Calculated properties

We ran HSE06's gap, shifted by Allen-Heine-Cardona theory (r2SCAN) and a learned potential's expansion (of a structure that only it relaxed) on CaFe2O4-type CaGa$_{2}$O$_{4}$ and found that its band gap at 300 K, with r2SCAN's phonons is 4.37 eV.

We ran r2SCAN on a (10-11) slab of trigonal Ir$_{3}$Si$_{2}$ (P-3m1) (slab: large) and found that its adsorption energy of H2O by r2SCAN is -0.57 eV, its adsorption energy of NH3 by r2SCAN is -1.10 eV and its adsorption energy of H2O less that of NH3 by r2SCAN is 0.53 eV.

We ran HSE06 on monoclinic MgV$_{2}$O$_{6}$ (C2/m) and found that its net moment is 0.00 μB/atom.

We ran HSE06 on GaSiSe (R-3m) and found that its computed least direct gap is 1.56 eV.

When Mg3RuO4 (I-43m) is calculated with HSE06, the computed band gap is 3.27 eV.

We ran r2SCAN on a (001) slab of orthorhombic Sc$_{2}$FeRu$_{2}$Al (Cmcm) and found that its work function is 3.50 eV.

When rhombohedral CaCO$_{3}$ (R3m) is calculated with r2SCAN, the shear modulus is 36 GPa and the Young's modulus is 91 GPa. Measurements on CaCO3 (R-3c) find a Young's modulus of 88.3 GPa (polycrystal, pressed powder compact, 8 um particles, extrapolated to zero porosity, beam bending). Measurements on CaCO3 (calcite, R-3c) find a shear modulus of 32.28 GPa (298 K, Hill average of single-crystal stiffnesses, ultrasonic pulse).

When orthorhombic LiTa$_{2}$O$_{4}$N (Cmcm) is calculated with r2SCAN, the computed band gap is 3.05 eV.

When monoclinic Rh$_{3}$Pt$_{4}$As$_{8}$P$_{6}$ (P2$_{1}$/c) is calculated with r2SCAN, the energy above competing phases is 36 meV/atom, the cohesive energy is 4.54 eV/atom and the states at Fermi level is 0.20 per eV per atom.

We ran r2SCAN+rVV10 on Al2SbAs (P-4m2) and found that its binding energy of a hydrogen-like donor is 22.7 meV, its orbital radius of a hydrogen-like donor is 28.6 Å and its static permittivity that screens a point charge is 11.1.

We ran r2SCAN on a (210) slab of cubic BaPbGaTaO$_{6}$ (F-43m) and found that its surface energy is 1.13 J/m2.

We ran r2SCAN+rVV10 on triclinic WO3 (P-1) and found that its density is 7.52 g/cm³, its energy above competing phases is -55 meV/atom and its cohesive energy is 6.57 eV/atom. When it is measured, the density is 7.16 g/cm³ (triclinic) and the cohesive energy is 6.3084 eV per atom (triclinic, 0 K).

We ran r2SCAN on a (0001) slab of trigonal Zr$_{6}$O$_{2}$N (P-31m) and found that its work function is 3.83 eV.

We ran HSE06 on orthorhombic InAl$_{2}$Sb$_{3}$ (Cmc2$_{1}$) and found that its computed least direct gap is 1.36 eV and its computed band gap with spin-orbit coupling is 1.11 eV.

We ran r2SCAN+rVV10 on Na3NbS4 (P-421c) and found that its energy of formation is -1.29 eV/atom.

We ran r2SCAN on half-Heusler MgNiSb and found that its shear modulus is 51 GPa and its Young's modulus is 128 GPa.

We ran PBE0 on Ba2Ca(BO3)2 (C2/m) and found that its computed least direct gap is 6.59 eV and its density is 4.70 g/cm³.

When tetragonal BiMgTaO$_{6}$ (P4$_{2}$nm) is calculated with r2SCAN, the volume is 12.1 Å³/atom.

We ran the study of doping limits (r2SCAN+rVV10, against HSE06's band edges) on hexagonal ordered In$_{0.75}$Ga$_{0.25}$N (P6$_{3}$mc) and found that its n-type doping limit below the conduction-band bottom is -2.47 eV and its p-type doping limit above the valence-band top is 0.23 eV.

We ran r2SCAN on tetragonal Y$_{3}$PON$_{4}$ (I4/mcm) and found that its net moment is 0.00 μB/atom.

When PdSnTe3 (Pnma) is calculated with r2SCAN+rVV10, the density is 7.28 g/cm³, the energy above competing phases is 66 meV/atom, the cohesive energy is 3.34 eV/atom and the states at Fermi level is 0.37 per eV per atom.

When orthorhombic Sm$_{2}$ZrS$_{5}$ (Pnma) is calculated with r2SCAN, the energy of formation is -2.21 eV/atom.

When triclinic ordered LaCuTe$_{1.5}$Se$_{0.5}$ (P-1) is calculated with r2SCAN, the computed least direct gap is 0.79 eV and the computed band gap with spin-orbit coupling is 0.64 eV.

We ran r2SCAN on a (30-31) slab of hexagonal Ba$_{2}$Cu$_{3}$Si (P6/mmm) and found that its surface energy is 0.69 J/m2.

We ran HSE06 on monoclinic Sr$_{8}$Bi$_{3}$SbTe$_{2}$ (C2) and found that its computed band gap is 1.68 eV.

When monoclinic Na$_{2}$Bi$_{2}$HfTi$_{2}$O$_{10}$ (P2$_{1}$/c) is calculated with r2SCAN+rVV10 (remark: or more), the electron mass in the heaviest direction is 50 mₑ and the hole mass in the heaviest direction is 50 mₑ.

We ran PBEsol on RhZnAl (I4mm) and found that its density is 7.98 g/cm³, its energy above competing phases is 156 meV/atom and its states at Fermi level is 0.73 per eV per atom.

When trigonal Hf$_{4}$CdB$_{6}$Bi (P3m1) is calculated with PBEsol, the net moment is 0.00 μB/atom.

When triclinic Li$_{4}$CaGd$_{4}$Mg$_{3}$Si$_{4}$O$_{16}$F$_{8}$ (P1) is calculated with r2SCAN, the bulk modulus is 116 GPa.

When the (111) surface of Ba4Rh6O19 (I23) is calculated with r2SCAN, the surface energy is 0.89 J/m2.

When monoclinic ordered Sn$_{0.5}$Ge$_{0.5}$F$_{4}$ (C2/m) is calculated with r2SCAN+rVV10, the bulk modulus is 31 GPa.

We ran r2SCAN on hexagonal Hg$_{4}$Hf$_{5}$N$_{4}$ (P-6m2) and found that its volume is 16.2 Å³/atom.